First-principles data

Task: estimate the r2SCAN+U result for CoO(OH) (cobalt(III) oxyhydroxide) [Pmn2₁].
Answer: formation enthalpy -1.17 eV atom⁻¹

Task: estimate the r2SCAN result for ThMn₂GaC [Cmcm].
Answer: formation enthalpy -0.39 eV atom⁻¹